Computed values

transition-state theory on RPBE//r2SCAN+rVV10 run on Si(111), with one H on each top Si atom, reaction Si-H* + BCl3 → Si-BCl2* + HCl (ligand exchange on a hydrogen-ended surface), 1.15 nm² cell (remark: not checked against measurements) finished: log10 of the pseudo-first-order rate constant (s⁻¹) for reaction of a free site with the gas at 1 Torr and 100 °C = -27.6, log10 of the pseudo-first-order rate constant (s⁻¹) for reaction of a free site with the gas at 1 Torr and 200 °C = -21.3, log10 of the pseudo-first-order rate constant (s⁻¹) for reaction of a free site with the gas at 1 Torr and 300 °C = -17.2, log10 of the pseudo-first-order rate constant (s⁻¹) for reaction of a free site with the gas at 1 Torr and 400 °C = -14.3
transition-state theory on ωB97M-V//r2SCAN+rVV10 run on α-cristobalite SiO2(101) with 4.9 single Si-OH groups per nm², etch step (*O)2SiF2 + CF2(g) → (*O)SiF2-CF2-*O (CF2 inserting into the Si-O back bond; once the site has reacted with 1 HF), 1.63 nm^2 surface supercell (remark: r2SCAN+rVV10 missed its lab check on barriers) finished: log10 of the rate of passing over the activation barrier in s⁻¹ per available site, gas reactant at 1 Torr, 25 °C = -8.2, log10 of the rate of passing over the activation barrier in s⁻¹ per available site, gas reactant at 1 Torr, 250 °C = -4.3, log10 of the rate of passing over the activation barrier in s⁻¹ per available site, gas reactant at 1 Torr, 600 °C = -2.1, log10(k/s⁻¹) from the adsorbed state at 25 °C = -2.4, log10(k/s⁻¹) from the adsorbed state at 250 °C = 3.3, log10(k/s⁻¹) from the adsorbed state at 600 °C = 6.4